Calculated properties

Ga₃NiCa₄ [Pmm2] by r2SCAN+rVV10 -> elongation of the equilibrium shape 1.16, flatness of the equilibrium shape 1.32, share of the equilibrium shape on its main form of face 35 %, mean surface energy of the equilibrium shape 0.819 J/m², formation energy of a 5 nm particle -0.242 eV per atom, sphericity of the equilibrium shape 0.90
Zr₅Te₄ [I4/m] by r2SCAN+rVV10 -> elongation of the equilibrium shape 1.82, flatness of the equilibrium shape 1, share of the equilibrium shape on its main form of face 62 %, mean surface energy of the equilibrium shape 0.86 J/m², formation energy of a 5 nm particle -0.791 eV per atom, sphericity of the equilibrium shape 0.86
FeNa₂KO₃ [Pnma] by r2SCAN+U -> elongation of the equilibrium shape 1.27, flatness of the equilibrium shape 1.077, share of the equilibrium shape on its main form of face 30 %, mean surface energy of the equilibrium shape 0.79 J/m², formation energy of a 5 nm particle -1.606 eV per atom, sphericity of the equilibrium shape 0.93
Ta₂ZrC₂ [Immm] by r²SCAN -> elongation of the equilibrium shape 1.01, flatness of the equilibrium shape 1.06, share of the equilibrium shape on its main form of face 58 %, mean surface energy of the equilibrium shape 2.31 J/m², formation energy of a 5 nm particle -0.485 eV per atom, sphericity of the equilibrium shape 0.85
L10 PtNi by r²SCAN -> elongation of the equilibrium shape 1, flatness of the equilibrium shape 1.01, mean surface energy of the equilibrium shape 1.855 J/m², formation energy of a 5 nm particle 0.069 eV per atom, sphericity of the equilibrium shape 0.91
Rh2O3(II)-type In₂O₃ by r²SCAN -> elongation of the equilibrium shape 1.02, flatness of the equilibrium shape 1.08, share of the equilibrium shape on its main form of face 25 %, mean surface energy of the equilibrium shape 1.42 J/m², formation energy of a 5 nm particle -1.676 eV per atom, sphericity of the equilibrium shape 0.96
TmNi3As2 [C2/m] by r2SCAN+rVV10 -> elongation of the equilibrium shape 1.04, flatness of the equilibrium shape 1.067, share of the equilibrium shape on its main form of face 42 %, mean surface energy of the equilibrium shape 1.53 J/m², formation energy of a 5 nm particle -0.601 eV per atom, sphericity of the equilibrium shape 0.92
Al₉Ir₃Ca₂ [Cmcm] by r²SCAN -> elongation of the equilibrium shape 1.02, flatness of the equilibrium shape 1, share of the equilibrium shape on its main form of face 19 %, mean surface energy of the equilibrium shape 1.543 J/m², formation energy of a 5 nm particle -0.602 eV per atom, sphericity of the equilibrium shape 0.96
FeB₂ [Pnma] by r²SCAN -> elongation of the equilibrium shape 1.09, flatness of the equilibrium shape 1.16, share of the equilibrium shape on its main form of face 22 %, mean surface energy of the equilibrium shape 3.028 J/m², formation energy of a 5 nm particle 0.032 eV per atom, sphericity of the equilibrium shape 0.95
Cs3Pd2Hg7 [I4/mmm] by r2SCAN+rVV10 -> elongation of the equilibrium shape 1, flatness of the equilibrium shape 2.027, share of the equilibrium shape on its main form of face 51 %, mean surface energy of the equilibrium shape 0.31 J/m², formation energy of a 5 nm particle -0.167 eV per atom
pyrochlore Sc₂Mn₂O₇ by r²SCAN -> elongation of the equilibrium shape 1, flatness of the equilibrium shape 1
Ga₂AuZr [P4/mmm] by r2SCAN+rVV10 -> elongation of the equilibrium shape 1.04, flatness of the equilibrium shape 1, share of the equilibrium shape on its main form of face 21 %, mean surface energy of the equilibrium shape 1.70 J/m², formation energy of a 5 nm particle -0.344 eV per atom, sphericity of the equilibrium shape 0.98
Bi₃Sr₇O₂ [I4/mmm] by r2SCAN+rVV10 -> elongation of the equilibrium shape 1, flatness of the equilibrium shape 1.137, share of the equilibrium shape on its main form of face 30 %, mean surface energy of the equilibrium shape 0.55 J/m², formation energy of a 5 nm particle -1.590 eV per atom, sphericity of the equilibrium shape 0.93
alpha-EuB₂O₄ by r²SCAN -> elongation of the equilibrium shape 1.156, flatness of the equilibrium shape 1.86, mean surface energy of the equilibrium shape 0.57 J/m², formation energy of a 5 nm particle -2.802 eV per atom, sphericity of the equilibrium shape 0.82
AlPt₆Sr₂ [C2/m] by r2SCAN+rVV10 -> elongation of the equilibrium shape 1.02, flatness of the equilibrium shape 1.219, share of the equilibrium shape on its main form of face 26 %, mean surface energy of the equilibrium shape 1.44 J/m², formation energy of a 5 nm particle -0.554 eV per atom, sphericity of the equilibrium shape 0.94
SnZnCu₂TeSe₃ [Cm] by r2SCAN+rVV10 -> elongation of the equilibrium shape 1.02, flatness of the equilibrium shape 1.14, share of the equilibrium shape on its main form of face 18 %, mean surface energy of the equilibrium shape 0.531 J/m², formation energy of a 5 nm particle -0.293 eV per atom, sphericity of the equilibrium shape 0.95
Nb₂InS₄ [Imm2] by r2SCAN+rVV10 -> elongation of the equilibrium shape 1.09, flatness of the equilibrium shape 4.136, share of the equilibrium shape on its main form of face 59 %, mean surface energy of the equilibrium shape 0.44 J/m², formation energy of a 5 nm particle -1.042 eV per atom, sphericity of the equilibrium shape 0.67
Nb3Rh7 [C2/m] by r2SCAN+rVV10 -> elongation of the equilibrium shape 1.04, flatness of the equilibrium shape 1.03, share of the equilibrium shape on its main form of face 24 %, mean surface energy of the equilibrium shape 2.888 J/m², formation energy of a 5 nm particle -0.206 eV per atom, sphericity of the equilibrium shape 0.95
Ta₅Sb₄ [I4/m] by r²SCAN -> elongation of the equilibrium shape 1.89, flatness of the equilibrium shape 1, share of the equilibrium shape on its main form of face 68 %, mean surface energy of the equilibrium shape 0.967 J/m², formation energy of a 5 nm particle -0.026 eV per atom, sphericity of the equilibrium shape 0.84
AuNa₂Sb₂ [C2/m] by r2SCAN+rVV10 -> elongation of the equilibrium shape 1.16, flatness of the equilibrium shape 1.127, share of the equilibrium shape on its main form of face 14 %, mean surface energy of the equilibrium shape 0.50 J/m², formation energy of a 5 nm particle -0.295 eV per atom, sphericity of the equilibrium shape 0.95
SrMgAg2 [P63/mmc] by r2SCAN+rVV10 -> elongation of the equilibrium shape 1, flatness of the equilibrium shape 1.17, share of the equilibrium shape on its main form of face 31 %, mean surface energy of the equilibrium shape 0.835 J/m², formation energy of a 5 nm particle -0.040 eV per atom, sphericity of the equilibrium shape 0.96
NbZr₇C₈ [Fm3̄m] by r²SCAN -> elongation of the equilibrium shape 1, flatness of the equilibrium shape 1, share of the equilibrium shape on its main form of face 100 %, mean surface energy of the equilibrium shape 1.655 J/m², formation energy of a 5 nm particle -0.772 eV per atom, sphericity of the equilibrium shape 0.81
Sr2IrO4 [I41/acd] by r²SCAN -> elongation of the equilibrium shape 1, flatness of the equilibrium shape 1.367, share of the equilibrium shape on its main form of face 42 %, mean surface energy of the equilibrium shape 0.91 J/m², formation energy of a 5 nm particle -2.083 eV per atom, sphericity of the equilibrium shape 0.87
In₂Sc₆N [Fm3̄m] by r2SCAN+rVV10 -> elongation of the equilibrium shape 1, flatness of the equilibrium shape 1, mean surface energy of the equilibrium shape 1.371 J/m², formation energy of a 5 nm particle -0.630 eV per atom, sphericity of the equilibrium shape 0.92
IrFe₄ [I4/m] by r²SCAN -> elongation of the equilibrium shape 1, flatness of the equilibrium shape 1, mean surface energy of the equilibrium shape 2.613 J/m², formation energy of a 5 nm particle 0.117 eV per atom, sphericity of the equilibrium shape 0.97
Ta2Ga [I4/mcm] by r²SCAN -> elongation of the equilibrium shape 1, flatness of the equilibrium shape 1.095, share of the equilibrium shape on its main form of face 43 %, mean surface energy of the equilibrium shape 2.56 J/m², formation energy of a 5 nm particle 0.024 eV per atom, sphericity of the equilibrium shape 0.97
Hf₃Te₄ [P6₃/m] by r²SCAN -> elongation of the equilibrium shape 1.19, flatness of the equilibrium shape 1, mean surface energy of the equilibrium shape 0.62 J/m², formation energy of a 5 nm particle -0.734 eV per atom, sphericity of the equilibrium shape 0.96, share of the equilibrium shape on {0001} 0.0 %
Sc₄SbTe₃ [I4/mmm] by r2SCAN+rVV10 -> elongation of the equilibrium shape 1, flatness of the equilibrium shape 1.1, mean surface energy of the equilibrium shape 0.60 J/m², formation energy of a 5 nm particle -1.128 eV per atom, sphericity of the equilibrium shape 0.83
Pd₂Li₂H [P4/mmm] by r²SCAN -> elongation of the equilibrium shape 1, flatness of the equilibrium shape 1.06, mean surface energy of the equilibrium shape 0.92 J/m², formation energy of a 5 nm particle -0.303 eV per atom, sphericity of the equilibrium shape 0.92, share of the equilibrium shape on {001} 7.7 %
AlMoB MAB phase by r²SCAN -> elongation of the equilibrium shape 1.03, flatness of the equilibrium shape 1.19, share of the equilibrium shape on its main form of face 46 %, mean surface energy of the equilibrium shape 2.278 J/m², formation energy of a 5 nm particle -0.269 eV per atom, sphericity of the equilibrium shape 0.92
Co₅Ba₅O₁₄ [P3̄m1] by r²SCAN -> elongation of the equilibrium shape 1.01, flatness of the equilibrium shape 1, mean surface energy of the equilibrium shape 0.86 J/m², formation energy of a 5 nm particle -1.972 eV per atom, sphericity of the equilibrium shape 0.92
FeSc₂Si₂ [C2/m] by r²SCAN -> elongation of the equilibrium shape 1.16, flatness of the equilibrium shape 1.167, share of the equilibrium shape on its main form of face 23 %, mean surface energy of the equilibrium shape 1.58 J/m², formation energy of a 5 nm particle -0.511 eV per atom, sphericity of the equilibrium shape 0.92